tetragonal U₂N₂ICl (P4mm, tetragonal) by r2SCAN → magnetic moment 0.7 μB per atom
orthorhombic InAl₃P₂Sb₂ (Cmm2, orthorhombic), germanium on the antimony site, on 1 of 8 sublattice sites by r2SCAN → cell length a 8.161 Å, length of lattice vector b 8.378 Å, length of lattice vector c 5.979 Å, avg. dopant–NN distance (4 neighbors) 2.493 Å, relative change in volume per atom -1.437 %
tetragonal BaRh₂GeP (100) surface (I4mm, tetragonal), d_slab = 4.0 Å by PBEsol → surface energy per unit area 1.3 J/m2
Sr3Al2MoO9 (P-3m1) by PBEsol → G_Hill 106.3 GPa, Hill Young's modulus EH 264.0 GPa, elastic constant C11 328.1 GPa, elastic constant C12 101.1 GPa
rhombohedral NaF₃ (112̄0) surface (R3̄m, rhombohedral), d_slab = 5.6 Å by PBEsol → electron affinity (EA) 5.9 eV
cubic MnRhCoGa (110) surface (F4̄3m, cubic), d_slab = 8.2 Å by HSE06 (remark: doubtful: it includes the strain energy of another functional's geometry) → surface energy per unit area 1.6 J/m2
orthorhombic HgZnSeTe (110) surface (Pmn2₁, orthorhombic), d_slab = 7.7 Å by r2SCAN → theoretical Eg^dir 1.625 eV
cubic IrPtSi (F4̄3m, cubic) by r2SCAN+D3(BJ)-ATM (remark: doubtful: it includes the strain energy of another functional's geometry) → ΔEf -0.7 eV per atom
TaPt2SSe5 (Cm), sheet, 2 layers by rVV10 (remark: doubtful) → work function 4.6 eV
CaInBr3, (010) film, about 14 Å thick, with Ag for the outermost In by r2SCAN → valence band maximum below the vacuum level 6.3 eV
orthorhombic TaNbNi (Fmmm, orthorhombic) by r2SCAN → ΔEf -0.2 eV per atom
triclinic HfZrTiPd₄As₄ (P1, triclinic), neutral zirconium self-interstitial, supercell size: 33 atoms, reference: pure elements by r2SCAN+SOC (remark: doubtful: it includes the strain energy of another functional's geometry) → formation energy E_f -1.6 eV